Simulation summary

| compound | symmetry | theory | remark | result |
|---|---|---|---|---|
| Ta2V | P-3m1 | LAK | - | computed energy gap 0.0 eV |
| VAuAl | P63/mmc | DFT (LDA) | not the ground state; doubtful: it includes the strain energy of another functional's geometry | heat of formation -0.2 eV atom⁻¹ |